Relaxed structures from a DFT study of these cases:
- tricarbonyl(trimethylenemethane)ruthenium adsorbed on a full inhibitor layer of octylphosphonic acid (bound by OctPO3H2 + OH* → PC8H18O3* + H2O; 4.1 per nm²) on amorphous SiO2 with 4.1 OH per nm²
- the reaction [C8H18O3P]* + Ru(tmm)(CO)3 → [C8H18O3P]Ru(tmm)(CO)2* + CO (Ru(tmm)(CO)3 = tricarbonyl(trimethylenemethane)ruthenium) at a full inhibitor layer of octylphosphonic acid (bound by OctPO3H2 + OH* → PC8H18O3* + H2O; 4.1 per nm²) on amorphous SiO2 with 4.1 OH per nm²
- the reaction Ru(tmm)(CO)3 → Ru(tmm)(CO)2* + CO (Ru(tmm)(CO)3 = tricarbonyl(trimethylenemethane)ruthenium) at a full inhibitor layer of octylphosphonic acid (bound by OctPO3H2 + OH* → PC8H18O3* + H2O; 4.1 per nm²) on amorphous SiO2 with 4.1 OH per nm²
- tricarbonyl(trimethylenemethane)ruthenium adsorbed on a full inhibitor layer of octylphosphonic acid (bound by OctPO3H2 + OH* → PC8H18O3* + H2O; 4.1 per nm²), less one molecule per cell, on amorphous SiO2 with 4.1 OH per nm²
- the reaction O-H* + Ru(tmm)(CO)3 → O-Ru(CO)3(tmm·H)* (Ru(tmm)(CO)3 = tricarbonyl(trimethylenemethane)ruthenium) at a full inhibitor layer of octylphosphonic acid (bound by OctPO3H2 + OH* → PC8H18O3* + H2O; 4.1 per nm²), less one molecule per cell, on amorphous SiO2 with 4.1 OH per nm²
- the reaction [C8H18O3P]* + Ru(tmm)(CO)3 → [C8H18O3P]Ru(tmm)(CO)2* + CO (Ru(tmm)(CO)3 = tricarbonyl(trimethylenemethane)ruthenium) at a full inhibitor layer of octylphosphonic acid (bound by OctPO3H2 + OH* → PC8H18O3* + H2O; 4.1 per nm²), less one molecule per cell, on amorphous SiO2 with 4.1 OH per nm²
- the reaction Ru(tmm)(CO)3 → Ru(tmm)(CO)2* + CO (Ru(tmm)(CO)3 = tricarbonyl(trimethylenemethane)ruthenium) at a full inhibitor layer of octylphosphonic acid (bound by OctPO3H2 + OH* → PC8H18O3* + H2O; 4.1 per nm²), less one molecule per cell, on amorphous SiO2 with 4.1 OH per nm²

They can include metastable forms and reference structures, such as a clean host or a free molecule. Learned potentials proposed many of the starting structures, and made any amorphous part.

A slab (C48H114O72P6Si29), relaxed in r2SCAN+rVV10 with the first 34 atoms held:
269
Lattice="12.0481 0 0 -0.1842 12.0409 0 0 0 35" pbc="T T F"
H 6.495 8.504 6
H 1.397 2.37 6.221
H 5.891 4.253 6.189
H 11.44 11.547 6.236
O 0.269 11.591 6.618
O 0.771 2.226 6.933
O 8.161 3.645 7.092
H 10.633 4.226 7.212
Si 6.606 3.958 7.436
Si 6.571 8.685 7.449
Si 0.771 0.764 7.654
O 7.192 10.182 7.743
H 2.94 4.14 7.884
Si 9.444 3.98 8.027
O 5.941 2.668 8.147
O 7.549 7.546 8.092
O 5.076 8.57 8.086
O 2.237 0.405 8.21
O 6.488 5.182 8.481
O 9.145 0.083 8.704
O 11.695 0.874 8.784
O 9.067 5.368 8.81
O 3.884 10.753 8.875
O 9.703 2.679 8.951
Si 7.654 6.183 8.968
Si 7.948 10.878 9.001
Si 3.326 0.06 9.346
Si 10.2 1.178 9.301
Si 4.285 9.267 9.312
O 8.806 9.659 9.647
O 2.968 8.441 9.835
O 6.863 11.426 10.101
O 5.329 9.28 10.562
O 2.308 11.819 10.685
Si 2.987 4.297 9.33
O 2.927 5.888 9.489
O 4.469 1.173 9.666
Si 5.358 2.532 9.685
O 4.371 3.767 9.974
O 1.786 3.559 10.136
O 7.352 6.427 10.549
Si 2.824 7.031 10.596
O 10.285 1.074 10.906
O 6.468 2.655 10.901
Si 9.222 9.475 11.203
O 1.394 6.856 11.344
O 10.725 9.983 11.424
O 11.704 3.239 11.526
O 4.14 7.013 11.559
O 9 3.174 11.737
Si 1.273 3.315 11.656
O 9.001 7.982 11.742
Si 7.115 11.463 11.69
Si 10.409 2.361 11.892
Si 4.951 8.391 11.903
Si 7.668 7.081 11.998
Si 1.999 0.311 12.124
Si 7.576 2.466 12.087
O 8.265 10.426 12.08
O 7.821 0.868 12.151
O 1.962 1.941 12.22
O 0.299 11.863 12.303
O 6.396 7.994 12.505
O 1.624 4.599 12.601
O 5.832 11.066 12.591
Si 11.454 10.6 12.721
Si 1.115 6.137 12.783
O 3.892 9.204 12.832
O 7.957 6.07 13.212
O 0.326 9.382 13.238
O 11.626 6.168 13.343
O 2.712 11.607 13.261
O 10.627 1.841 13.394
O 7.332 2.827 13.685
O 1.872 7.166 13.807
O 10.392 11.207 13.807
Si 3.294 10.242 13.924
Si 5.887 11.171 14.213
Si 10.357 0.654 14.434
Si 1.096 8.502 14.358
O 6.253 0.673 14.501
O 4.061 4.857 14.505
O 7.158 10.26 14.715
H 3.138 4.674 14.832
Si 11.075 6.663 14.812
O 9.539 7.035 14.811
Si 7.437 1.691 14.859
O 6.31 5.725 14.919
Si 7.945 6.369 14.85
O 2.24 9.498 14.912
O 4.538 10.632 14.874
O 8.846 0.889 14.984
O -0.064 7.932 15.334
O 7.306 7.849 15.435
O 1.656 4.513 15.527
O 11.469 0.864 15.606
P 4.994 5.416 15.626
H 4.436 7.729 15.598
H 9.82 9.474 15.601
O 11.367 5.493 15.929
P 7.5 9.294 15.89
O 8.424 5.302 16.056
H 3.163 6.732 16.27
C 4.244 6.908 16.295
O 7.018 2.144 16.382
C 9.129 9.655 16.423
P 0.568 4.711 16.509
H 9.143 10.73 16.625
H 4.652 2.91 16.819
O 5.155 4.41 16.756
P 11.807 0.196 17.011
O 4.59 1.914 16.979
H 10.929 3.405 17
O 11.955 3.401 17.026
O 6.494 9.533 17.026
O 11.632 10.768 17.001
O 9.448 3.283 17.103
O 5.882 11.908 17.116
H 2.076 0.109 17.209
H 1.571 1.799 17.164
H 6.224 10.527 17.15
P 5.999 1.338 17.32
P 8.67 4.542 17.381
H 6.442 4.378 17.49
H 3.807 9.217 17.473
C 1.336 0.824 17.581
H 10.597 8.71 17.621
H 10.223 1.595 17.654
H 1.484 6.56 17.728
C 4.706 7.269 17.708
H 5.777 7.472 17.695
H 9.041 7.89 17.68
C 9.522 8.872 17.685
O 10.65 0.767 17.948
H 3.142 4.736 18.031
C 1.141 5.554 17.988
O 7.29 4.361 18.073
H 10.362 6.06 18.189
C 3.946 8.476 18.267
H 4.568 6.405 18.362
H 2.936 8.149 18.546
C 9.532 5.508 18.631
H 1.935 3.692 18.748
C 2.252 4.738 18.665
H 0.292 5.668 18.667
H 9.531 10.653 18.857
H 8.036 0.305 19.006
C 6.383 1.69 19.023
H 8.504 1.991 18.955
H 8.822 6.238 19.027
C 9.182 9.622 18.971
C 1.339 0.838 19.118
H 8.093 9.666 19.095
H 5.353 9.885 19.103
H 3.311 1.672 19.323
H 6.168 2.73 19.269
H 10.742 3.869 19.338
C 7.802 1.293 19.414
H 3.077 11.965 19.358
H 0.782 1.715 19.469
H 11.743 8.375 19.487
C 4.612 9.167 19.466
H 0.609 12.008 19.5
H 5.656 1.064 19.553
C 2.738 0.823 19.711
C 10.012 4.573 19.75
H 6.051 7.633 19.945
H 11.661 10.076 19.851
H 2.757 6.337 20.026
H 3.856 9.759 19.994
H 9.171 3.968 20.107
H 4.738 4.946 20.101
C 2.605 5.252 20.058
C 9.82 9.04 20.231
C 11.346 9.092 20.217
H 9.485 8.009 20.393
H 3.805 3.507 20.456
C 5.307 8.25 20.464
C 3.85 4.588 20.639
H 11.407 5.996 20.58
H 1.753 5.084 20.729
H 1.815 8.155 20.766
H 9.533 12.01 20.83
C 8.008 1.269 20.921
H 10.123 1.665 20.878
C 10.635 5.301 20.934
H 4.588 7.549 20.907
H 9.457 9.61 21.097
H 6.675 9.776 21.12
H 1.766 9.864 21.127
C 2.734 0.841 21.235
C 9.438 0.919 21.301
H 7.741 2.247 21.346
H 7.319 0.545 21.373
H 11.96 3.675 21.402
H 9.879 5.917 21.436
H 4.391 11.788 21.416
H 4.765 1.486 21.503
C 1.463 8.881 21.509
H 2.071 0.051 21.611
H 2.302 1.787 21.592
C -0.058 8.825 21.572
C 6.012 9.024 21.57
C 4.124 0.659 21.829
C 11.251 4.328 21.932
H 7.567 7.587 21.906
H 11.674 7.847 21.954
C 4.024 4.823 22.136
H 5.56 3.331 22.222
H 5.274 9.588 22.156
H 10.47 3.664 22.322
H 6.169 4.971 22.308
H 11.628 9.561 22.301
H 3.907 5.891 22.357
C 6.819 8.128 22.498
H 11.263 11.692 22.634
H 3.209 4.314 22.67
C 5.364 4.315 22.664
H 0.705 5.664 22.692
C 9.652 0.819 22.804
H 11.731 1.366 22.822
C 2.141 8.614 22.845
H 3.229 8.665 22.762
H 6.154 7.366 22.916
C 11.97 5.007 23.089
H 9.007 0.029 23.211
C 11.1 0.54 23.176
H 1.881 7.624 23.228
H 8.17 9.658 23.225
C 4.151 0.586 23.348
H 9.324 1.749 23.287
H 1.211 3.339 23.514
H 5.868 11.634 23.477
H 6.151 1.336 23.585
H 11.27 5.661 23.625
C 7.505 8.887 23.624
H 1.831 9.346 23.596
H 3.367 11.772 23.684
H 3.664 1.478 23.765
C 5.562 0.472 23.912
C 0.548 4.02 24.065
C 5.428 4.182 24.185
H 8.107 8.225 24.251
H 6.774 9.383 24.267
H 11.813 3.386 24.5
H 4.621 3.514 24.507
H 6.361 3.681 24.463
H 0.934 11.266 24.502
C 11.319 0.339 24.668
H 1.344 0.959 24.695
H 2.126 5.309 24.734
H 4.423 6.054 24.675
H 6.183 6.141 24.734
C 5.325 5.499 24.944
C 0.735 0.111 25.014
H 10.532 11.53 25.01
H 10.941 1.214 25.21
C 1.338 4.692 25.18
C 5.588 0.376 25.431
H 2.622 3.004 25.63
H 0.682 5.382 25.722
H 6.608 0.297 25.812
H 4.847 11.543 25.777
H 5.13 1.259 25.885
H 5.296 5.33 26.022
H 0.704 12.013 26.085
C 1.955 3.695 26.151
H 1.184 3.095 26.64
H 2.535 4.196 26.928

A slab (C47H103O73P5RuSi29), relaxed in r2SCAN+rVV10 with the first 34 atoms held:
258
Lattice="12.0481 0 0 -0.1842 12.0409 0 0 0 35" pbc="T T F"
H 6.495 8.504 6
H 1.397 2.37 6.221
H 5.891 4.253 6.189
H 11.44 11.547 6.236
O 0.269 11.591 6.618
O 0.771 2.226 6.933
O 8.161 3.645 7.092
H 10.633 4.226 7.212
Si 6.606 3.958 7.436
Si 6.571 8.685 7.449
Si 0.771 0.764 7.654
O 7.192 10.182 7.743
H 2.94 4.14 7.884
Si 9.444 3.98 8.027
O 5.941 2.668 8.148
O 7.549 7.546 8.092
O 5.076 8.57 8.086
O 2.237 0.405 8.21
O 6.488 5.182 8.481
O 9.145 0.083 8.704
O 11.695 0.874 8.784
O 9.067 5.368 8.81
O 3.884 10.753 8.875
O 9.703 2.679 8.951
Si 7.654 6.183 8.968
Si 7.948 10.878 9.001
Si 3.326 0.06 9.346
Si 10.2 1.178 9.301
Si 4.285 9.267 9.312
O 8.806 9.659 9.647
O 2.968 8.441 9.835
O 6.863 11.426 10.101
O 5.329 9.28 10.562
O 2.308 11.819 10.685
Si 2.999 4.289 9.325
O 2.96 5.882 9.476
O 4.472 1.168 9.665
Si 5.362 2.526 9.683
O 4.376 3.759 9.979
O 1.791 3.545 10.111
O 7.339 6.432 10.544
Si 2.832 7.025 10.578
O 10.28 1.079 10.909
O 6.476 2.647 10.889
Si 9.219 9.464 11.198
O 1.379 6.843 11.278
O 10.727 9.964 11.39
O 11.698 3.246 11.483
Si 1.266 3.301 11.627
O 4.13 7.019 11.566
O 8.998 7.971 11.742
Si 7.108 11.449 11.702
O 8.993 3.164 11.773
Si 10.415 2.366 11.898
Si 4.945 8.397 11.907
Si 7.653 7.087 11.991
Si 2.004 0.305 12.125
Si 7.563 2.452 12.091
O 8.254 10.403 12.081
O 7.811 0.856 12.154
O 1.95 1.934 12.211
O 0.315 11.832 12.273
O 6.392 8.008 12.505
O 1.63 4.591 12.558
Si 1.097 6.119 12.709
Si 11.439 10.598 12.687
O 5.854 11.069 12.661
O 3.893 9.211 12.842
O 7.917 6.071 13.205
O 11.605 6.148 13.25
O 0.248 9.357 13.267
O 2.711 11.604 13.269
O 10.698 1.88 13.402
O 7.248 2.806 13.674
O 1.858 7.14 13.736
O 10.363 11.253 13.707
Si 3.282 10.238 13.938
Si 1.07 8.449 14.323
Si 5.886 11.145 14.29
Si 10.387 0.67 14.422
O 4.077 4.706 14.407
O 6.256 0.634 14.653
H 3.173 4.439 14.706
Si 11.068 6.559 14.747
Si 7.905 6.36 14.839
O 9.539 6.953 14.805
O 7.102 10.178 14.814
O 8.849 0.923 14.895
Si 7.436 1.703 14.87
O 6.185 5.914 14.879
O 2.202 9.463 14.882
O 4.508 10.622 14.915
H 9.853 9.396 15.133
O -0.051 7.807 15.311
O 1.566 4.158 15.445
H 3.913 7.528 15.383
P 4.915 5.388 15.546
O 7.433 7.833 15.619
O 11.399 0.636 15.668
O 11.336 5.308 15.769
O 8.302 5.134 15.899
H 9.269 10.882 15.853
P 7.695 9.301 15.96
C 9.388 9.812 16.025
H 11.615 1.485 16.1
C 3.948 6.768 16.167
H 2.925 6.393 16.284
O 7.174 2.226 16.408
P 0.435 4.393 16.365
O 5.181 4.415 16.68
O 11.686 3.097 16.76
H 11.283 9.944 16.907
H 4.825 2.84 17.01
H 10.732 3.329 17.119
O 4.862 1.883 17.303
H 5.46 7.798 17.275
O 6.956 9.596 17.277
C 10.285 9.662 17.252
P 8.57 4.904 17.424
H 3.129 9.009 17.387
H 6.691 10.597 17.399
O 6.29 11.974 17.366
P 6.338 1.408 17.505
H 6.36 4.67 17.511
C 4.494 7.334 17.472
O 9.415 3.691 17.631
H 10.227 6.576 17.575
H 10.36 8.627 17.579
H 1.135 6.215 17.739
H 3.004 4.604 17.845
C 0.926 5.153 17.914
H 9.634 11.56 18.014
O 7.175 4.87 18.117
H 8.66 7.181 18.13
C 3.574 8.356 18.145
H 0.624 11.188 18.139
C 9.348 6.331 18.174
H 4.686 6.511 18.166
C 9.891 10.57 18.41
H 1.979 3.362 18.512
C 2.148 4.444 18.504
H 0.071 5.1 18.596
H 2.74 7.825 18.623
H 4.851 10.011 18.641
H 8.96 1.592 18.676
H 12.031 0.55 18.787
H 8.984 10.186 18.891
H 3.083 0.184 19.049
C 0.142 11.58 19.042
C 6.872 1.946 19.115
H 6.78 3.032 19.158
C 4.308 9.226 19.176
H 11.431 7.395 19.371
H 5.938 7.844 19.424
C 11 10.716 19.447
C 8.279 1.505 19.526
H 4.621 4.858 19.592
C 9.784 6.052 19.618
H 2.186 1.521 19.735
H 10.32 5.097 19.65
H 11.373 9.725 19.723
H 8.262 0.451 19.824
H 6.12 1.534 19.797
H 3.573 9.744 19.803
C 2.537 0.504 19.943
C 2.504 4.916 19.91
H 2.452 6.012 19.957
C 10.685 7.162 20.142
C 5.295 8.466 20.055
H 6.66 10.115 20.216
C 1.152 11.641 20.181
H 10.887 2.008 20.269
H 3.972 3.378 20.26
H 8.825 3.413 20.321
C 3.901 4.471 20.323
H 8.906 5.927 20.261
H 10.099 8.077 20.279
H 1.503 10.623 20.399
H 10.575 11.138 20.364
H 1.761 4.545 20.63
C 8.807 2.372 20.66
H 4.761 7.771 20.717
H 7.79 7.922 20.792
H 1.055 8.065 20.919
C 6.213 9.361 20.88
H 4.297 1.217 21.028
C 10.197 1.965 21.122
H 0.635 11.976 21.09
C 3.463 0.522 21.153
H 6.363 5.308 21.223
H 11.942 5.859 21.291
H 3.695 11.569 21.344
H 10.184 0.915 21.444
C 11.429 6.82 21.425
H 8.11 2.339 21.505
H 8.857 10.089 21.496
C 7.322 8.56 21.553
H 5.638 9.913 21.635
C 4.309 4.94 21.713
H 0.769 2.429 21.846
H 6.066 3.697 21.849
H 4.06 6.003 21.824
C 0.413 7.88 21.794
H 10.748 3.877 21.945
H 2.913 0.824 22.049
C 5.795 4.753 21.983
H -0.095 8.828 22.001
C 8.39 9.414 22.22
C 10.74 2.824 22.255
H 10.722 6.676 22.252
H 6.878 7.878 22.286
H 3.057 8.549 22.347
H 6.676 0.087 22.484
H 3.72 4.414 22.475
C 0.086 2.412 22.707
H 9.182 8.801 22.659
H 8.218 5.875 22.834
H 1.721 6.489 22.761
H 1.409 10.348 22.92
H 0.062 1.369 23.049
C 1.297 7.479 22.968
H 7.968 10.03 23.015
H 8.3 0.703 23.085
H 10.055 2.773 23.112
C 2.438 8.454 23.249
C 7.239 0.582 23.267
H 8.138 4.192 23.347
H 0.746 4.319 23.446
C 6.227 5.212 23.37
H 2.725 2.741 23.513
C 7.739 5.19 23.541
H 5.846 6.224 23.55
H 4.606 0.707 23.678
C 1.978 9.836 23.699
C 0.65 3.291 23.815
H 0.681 7.367 23.87
H 3.09 8.024 24.015
H 2.83 10.472 23.95
C 6.57 1.52 24.115
H 5.755 4.572 24.125
C 1.996 2.795 24.325
C 5.216 1.187 24.433
H 8.043 5.484 24.548
O 5.45 9.183 24.457
H 11.982 3.332 24.643
H 1.342 9.766 24.585
H 1.907 1.791 24.75
C 5.858 10.194 24.807
H 8.409 2.171 25.065
H 2.405 3.452 25.096
H 4.687 1.788 25.163
C 7.349 2.006 25.211
Ru 6.592 11.881 25.325
C 8.342 11.216 25.719
O 9.408 10.851 25.916
H 6.87 2.627 25.957
C 5.921 11.892 27.12
O 5.503 11.928 28.184

A slab (C47H103O73P5RuSi29), relaxed in r2SCAN+rVV10 with the first 34 atoms held:
258
Lattice="12.0481 0 0 -0.1842 12.0409 0 0 0 35" pbc="T T F"
H 6.495 8.504 6
H 1.397 2.37 6.221
H 5.891 4.253 6.189
H 11.44 11.547 6.236
O 0.269 11.591 6.618
O 0.771 2.226 6.933
O 8.161 3.645 7.092
H 10.633 4.226 7.212
Si 6.606 3.958 7.436
Si 6.571 8.685 7.449
Si 0.771 0.764 7.654
O 7.192 10.182 7.743
H 2.94 4.14 7.884
Si 9.444 3.98 8.027
O 5.941 2.668 8.148
O 7.549 7.546 8.092
O 5.076 8.57 8.086
O 2.237 0.405 8.21
O 6.488 5.182 8.481
O 9.145 0.083 8.704
O 11.695 0.874 8.784
O 9.067 5.368 8.81
O 3.884 10.753 8.875
O 9.703 2.679 8.951
Si 7.654 6.183 8.968
Si 7.948 10.878 9.001
Si 3.326 0.06 9.346
Si 10.2 1.178 9.301
Si 4.285 9.267 9.312
O 8.806 9.659 9.647
O 2.968 8.441 9.835
O 6.863 11.426 10.101
O 5.329 9.28 10.562
O 2.308 11.819 10.685
Si 3.001 4.289 9.325
O 2.96 5.881 9.479
O 4.472 1.168 9.665
Si 5.363 2.525 9.685
O 4.378 3.759 9.98
O 1.794 3.544 10.112
O 7.333 6.429 10.543
Si 2.83 7.026 10.579
O 10.279 1.079 10.908
O 6.476 2.643 10.894
Si 9.205 9.459 11.202
O 1.378 6.847 11.281
O 10.715 9.953 11.397
O 11.696 3.25 11.477
Si 1.264 3.302 11.626
O 4.124 7.023 11.571
O 8.988 7.966 11.746
Si 7.102 11.456 11.702
O 8.994 3.167 11.776
Si 10.416 2.367 11.895
Si 4.942 8.399 11.91
Si 7.646 7.077 11.992
Si 1.99 0.305 12.118
Si 7.567 2.45 12.094
O 8.236 10.396 12.086
O 7.824 0.856 12.153
O 1.941 1.933 12.212
O 0.299 11.834 12.244
O 6.386 8 12.508
O 1.625 4.59 12.559
Si 1.095 6.118 12.709
Si 11.443 10.593 12.68
O 5.831 11.111 12.651
O 3.901 9.218 12.853
O 7.91 6.052 13.198
O 11.598 6.155 13.236
O 0.271 9.36 13.252
O 2.677 11.595 13.269
O 10.706 1.88 13.397
O 7.258 2.797 13.68
O 1.856 7.13 13.746
O 10.381 11.248 13.715
Si 3.265 10.239 13.942
Si 1.07 8.446 14.321
Si 5.861 11.162 14.28
Si 10.405 0.669 14.419
O 4.035 4.734 14.524
O 6.272 0.633 14.691
Si 11.053 6.565 14.73
H 3.129 4.481 14.843
Si 7.899 6.332 14.834
O 9.523 6.955 14.79
O 7.04 10.135 14.768
O 8.864 0.91 14.888
Si 7.458 1.701 14.88
O 6.21 5.814 14.882
O 2.203 9.45 14.894
O 4.479 10.664 14.915
H 9.759 9.376 15.057
O -0.067 7.813 15.297
O 1.557 4.166 15.465
H 4.235 7.654 15.506
P 4.939 5.392 15.619
O 7.382 7.797 15.592
O 11.418 0.647 15.663
O 11.32 5.309 15.746
H 9.178 10.862 15.774
O 8.331 5.144 15.929
P 7.63 9.269 15.922
C 9.317 9.796 15.959
H 11.621 1.496 16.1
H 3.017 6.614 16.214
C 4.087 6.852 16.236
O 7.236 2.243 16.418
P 0.416 4.411 16.368
O 11.676 3.115 16.777
O 5.188 4.437 16.774
H 11.226 9.984 16.79
H 4.928 2.85 17.138
H 10.73 3.356 17.154
O 6.873 9.556 17.229
C 10.246 9.673 17.159
H 6.681 10.563 17.393
O 6.417 11.987 17.414
O 4.991 1.903 17.456
P 8.596 4.954 17.458
H 10.362 8.644 17.489
H 4.001 9.386 17.499
P 6.475 1.42 17.566
H 6.378 4.713 17.576
H 10.267 6.612 17.59
C 4.503 7.29 17.64
O 9.447 3.753 17.697
H 1.172 6.244 17.68
H 5.575 7.495 17.662
H 2.88 4.409 17.891
C 0.885 5.21 17.902
H 2.655 8.35 17.926
H 0.517 11.235 17.931
H 9.567 11.558 17.916
H 8.698 7.254 18.093
C 3.725 8.519 18.111
O 7.206 4.928 18.161
C 9.373 6.396 18.179
H 4.336 6.46 18.333
C 9.849 10.577 18.316
H 0.002 5.247 18.547
H 11.946 0.593 18.609
H 9.179 1.675 18.634
C 2.03 4.458 18.579
H 2.882 11.975 18.648
H 1.726 3.421 18.76
H 8.956 10.182 18.813
C 0.083 11.631 18.856
H 2.302 1.429 19.118
C 7.103 1.956 19.145
H 7.009 3.042 19.185
C 10.977 10.753 19.325
H 11.534 7.359 19.413
C 2.59 0.442 19.495
C 8.527 1.527 19.497
H 4.518 4.506 19.535
H 5.571 10.215 19.491
C 9.77 6.162 19.643
H 6.054 8.533 19.594
C 3.921 8.839 19.592
H 11.386 9.773 19.588
H 8.545 0.46 19.738
H 10.255 5.183 19.734
H 2.611 6.175 19.732
H 6.389 1.551 19.87
C 2.487 5.096 19.885
H 3.226 9.634 19.882
C 1.161 11.723 19.924
H 11.088 2.519 19.961
C 5.333 9.261 19.979
C 10.711 7.253 20.134
H 10.183 8.209 20.126
H 3.638 7.962 20.188
H 1.444 10.707 20.232
H 4.445 1.199 20.333
H 8.872 6.119 20.269
H 10.573 11.164 20.257
C 3.802 4.496 20.368
H 8.845 3.402 20.491
H 8.07 8.829 20.49
C 3.586 0.598 20.633
H 3.651 3.438 20.615
C 9.069 2.344 20.666
H 1.712 4.986 20.655
H 0.924 0.153 20.82
C 10.568 2.174 20.865
H 10.805 1.11 20.961
H 3.772 11.668 20.969
H 6.467 4.799 21.055
H 1.052 8.116 21.085
H 4.523 6.284 21.316
H 1.116 2.711 21.446
H 7.018 10.942 21.39
H 3.124 1.084 21.497
H 11.789 6.025 21.528
C 11.31 7.011 21.512
C 5.511 9.411 21.485
H 8.537 2.07 21.587
C 4.424 5.218 21.555
C 8.031 9.046 21.559
H 8.993 9.481 21.841
H 10.989 3.996 21.938
C 5.798 4.666 21.916
C 0.295 8.07 21.881
H 11.864 9.055 21.9
C 6.87 9.975 21.888
H 4.723 10.06 21.882
H 5.368 8.435 21.969
C 11.112 2.915 22.079
H 5.73 3.583 22.082
H 7.928 8.09 22.084
H 10.516 6.979 22.268
C 0.526 2.592 22.365
H 3.756 5.163 22.423
H 0.61 1.531 22.635
H 8.494 5.099 22.558
H 2.907 8.608 22.666
H 1.363 10.586 22.679
O 10.61 11.465 22.934
H 10.507 2.66 22.959
H 3.215 2.968 23.021
H 6.402 6.415 23.011
H 6.866 10.182 22.962
H 1.189 4.483 23.142
C 6.416 5.327 23.142
H 1.359 6.764 23.206
C 0.997 7.799 23.207
O 6.496 1.121 23.426
C 7.842 4.86 23.403
C 1.144 3.438 23.471
H 7.879 3.776 23.536
C 2.179 8.728 23.476
C 1.801 10.2 23.601
C 9.846 11.729 23.745
H 2.676 10.813 23.829
C 2.532 2.959 23.874
H 5.789 5.121 24.017
H 0.272 7.869 24.028
C 7.372 0.739 24.057
H 2.494 1.932 24.248
H 0.483 3.434 24.347
H 8.267 5.329 24.293
H 2.687 8.406 24.391
H 1.068 10.348 24.4
H 2.968 3.586 24.654
Ru 8.816 0.121 25.155
H 10.702 2.257 25.347
C 7.98 10.382 25.406
H 9.013 2.951 25.547
O 7.612 9.315 25.591
C 9.688 2.118 25.7
H 11.337 0.183 26.495
C 10.31 0.079 26.824
C 9.46 1.229 26.795
H 7.369 1.778 26.977
C 8.085 0.974 27.096
H 9.937 11.35 27.561
H 7.844 0.227 27.84
